First-principles data

Crystal & Symmetry & System & Functional & Remark & Energy of formation [eV per atom] & experiment \\
\hline
Pb2ZrNbO6 & P4/mmm & started as P4/mmm & rSCAN & doubtful: it includes the strain energy of another functional's geometry & -2.42 & - \\
GaIn3P2Sb2 & R3m & - & DFT-PBE & - & -0.10 & - \\
NaAgFBr & R3m & - & WC & - & -1.34 & - \\
LiZnAlF6 & P312 & - & PW91 & - & -3.14 & - \\
cubic PbZrO3 & Pm-3m & - & MACE-MPA-0 (machine-learned potential) & - & -2.54 & - \\
ordered SnS0.5Se0.5 & R-3m & - & DFT-PBEsol & doubtful: it includes the strain energy of another functional's geometry & -0.45 & - \\
Na3In2Cl5 & C2/m & - & DFT-PBEsol & doubtful: it includes the strain energy of another functional's geometry & -1.39 & - \\
InScSeTe2 & R3m & - & MACE-MPA-0 (machine-learned potential) & doubtful: it includes the strain energy of another functional's geometry & -0.81 & - \\
TaSbO5 & Pmma & - & vdW-DF-cx & - & -1.98 & - \\
HfVNbN3 & Imm2 & - & DFT-PBEsol & - & -1.45 & - \\
ordered ReS0.5Se0.5Te & P3m1 & - & DFT (LDA) & doubtful: it includes the strain energy of another functional's geometry & -0.01 & - \\
Na2Sn2O5 & P4/mmm & - & DFT-r2SCAN & doubtful: it includes the strain energy of another functional's geometry & -1.68 & - \\
TiNbRu2 & P4/mmm & - & revTPSS & doubtful: it includes the strain energy of another functional's geometry & -0.46 & - \\
GeO2 & C222_1 & - & DFT-PBEsol & doubtful: it includes the strain energy of another functional's geometry & -1.67 & GeO2 (hexagonal, P3121): formation enthalpy = -132.58 kcal/mol, or -1.9164 eV/atom (298 K, fluorine bomb calorimetry) \\
BaSnHf2O6 & P4/mmm & - & PW91 & - & -3.00 & - \\
Dy2V12Co5 & R-3m & - & DFT-PBE & - & 0.08 & - \\
YScAlN3 & C2/m & - & PET-MAD-S 1.6 (machine-learned potential) & - & -1.70 & - \\
TiO2 & P6222 & - & DFT-PBE & - & -2.98 & TiO2 (rutile, P42/mnm): formation enthalpy = -218 kcal/mol (298 K) \\
Sb2IrAlO6 & Pmm2 & - & DFT (LDA) & doubtful: it includes the strain energy of another functional's geometry & -1.55 & - \\
ordered Al0.75In0.25N & P-43m & - & DFT-PBE & - & -0.95 & - \\
ordered HgS0.5Se0.5 & Cm & - & MACE-MPA-0 (machine-learned potential) & - & -0.17 & - \\
MgCo3O4 & P3m1 & - & DFT-PBEsol & - & -1.14 & - \\
LiMgPtSn & F-43m & - & DFT-PBEsol & - & -0.69 & - \\
NaVNbO4 & C2 & - & PBE+U & - & -2.49 & - \\
filled skutterudite PrFe4As12 & - & - & DFT-PBE & - & -0.38 & - \\
ordered Ir2Ge0.5Si0.5 & R-3m & - & DFT-PBEsol & - & -0.23 & - \\
Ga6AlAs3Sb4 & R3m & - & PET-OMat-S (machine-learned potential) & - & -0.20 & - \\
Hf3ZrTi4Si8 & Pm & - & r2SCAN+SOC & doubtful: it includes the strain energy of another functional's geometry & -0.83 & - \\
Ta3Ti2V2C7 & R-3m & - & DFT-PBEsol & - & -0.71 & - \\
ZrTi2CrC4 & C2/m & - & DFT-PBEsol & - & -0.57 & - \\
SnYSbS4 & I-4m2 & - & DFT-PBEsol & - & -0.91 & - \\
Cu2GaScO4 & P-3m1 & - & DFT-PBE & - & -1.82 & - \\